First-principles data

According to r²SCAN, Zn$_{4}$ZrTiO$_{8}$ (C2/m) has an energy separation between the two highest valence bands of 0.16 eV.

According to r2SCAN+rVV10, C$_{12}$H$_{16}$Cl$_{2}$N$_{2}$Si (P$\bar{1}$) has a V$_{zz}$ at the Cl nucleus of 12.8 ×10²¹ V/m², a Cl-site field-gradient asymmetry parameter of 0.03, a modulus of the chlorine nuclear quadrupole coupling e²Qq/h of 25.4 MHz and a highest pure quadrupole resonance frequency of chlorine of 12.7 MHz.

At the r²SCAN level, CrMn$_{2}$Zn (Fm$\bar{3}$m) shows a mean Bader atomic volume of chromium of 14.2 Å^3, a mean Bader atomic volume of manganese of 13.8 Å^3 and a mean Bader atomic volume of zinc of 15.0 Å^3.

At the r²SCAN level, Sc$_{2}$Pt$_{4}$GaAl (P$\bar{3}$m1) shows a PDOS(E$_{F}$) of scandium 3d orbitals per eV per atom of Sc of 0.78, a PDOS(E$_{F}$) of platinum 5d orbitals per eV per atom of Pt of 0.21, a PDOS(E$_{F}$) of gallium 4s orbitals per eV per atom of Ga of 0.039, a PDOS(E$_{F}$) of gallium 4p orbitals per eV per atom of Ga of 0.81 and a PDOS(E$_{F}$) of aluminum 3p orbitals per eV per atom of Al of 0.87.

According to r²SCAN, LuAg2 (I4/mmm) has a 450 nm reflectance of 49 %, a 550 nm reflectance of 46 %, a 633 nm reflectance of 46 % and a 650 nm reflectance of 47 %.

At the r²SCAN level, Ti4AgGaC2 (P63/mmc) shows a gallium 4p occupation number per atom of 2.3, an occupied Ga 4p band centre relative to E$_{F}$ of -2.48 eV, a carbon 2p occupation number per atom of 3.4 and an occupied C 2p band centre relative to E$_{F}$ of -3.48 eV.

According to r²SCAN, TlPF$_{6}$ (R$\bar{3}$) has an energy separation between the two highest valence bands of 0.88 eV.

At the r²SCAN level, TiPd$_{3}$Zn$_{2}$ (P4/mmm) shows a L* (CIELAB colour) of 78, a CIELAB red-green coordinate a* of 1, a yellowness (b*) of 3 and a chroma in the CIE L*a*b* colour space of 4.

According to r2SCAN shifted to the HSE06 gap, Sr$_{3}$CuSb$_{2}$O$_{9}$ (C2/m) has a computed absorption onset energy minus bandgap of 0.19 eV, an energy at which direct absorption first reaches 10 per micrometre of 3.48 eV, an α$_{direct}$ at λ = 589 nm of 0.00 per μm and a theoretical maximum power conversion efficiency of a 0.5 μm thick solar cell from direct absorption of 12.8 %.

According to r²SCAN, BaIn6Sn2 (P4/mmm) has a 450 nm reflectance of 73 %, a 550 nm reflectance of 76 %, a 633 nm reflectance of 76 % and a 650 nm reflectance of 75 %.

At the r²SCAN level, Na$_{3}$HoTm$_{2}$S$_{6}$ (C2/m) shows an a-axis hole effective mass of 0.68 m₀, a hole effective mass along the b axis of 0.69 m₀ and an effective mass of holes along c* of 3.6 m₀.

According to r²SCAN, scheelite-type AgTcO$_{4}$ (I4$_{1}$/a) has a V$_{zz}$ at the O nucleus of 4.22 ×10²¹ V/m², an O-site field-gradient asymmetry parameter of 0.51, a modulus of the oxygen nuclear quadrupole coupling e²Qq/h of 2.61 MHz and a highest pure quadrupole resonance frequency of oxygen of 0.749 MHz.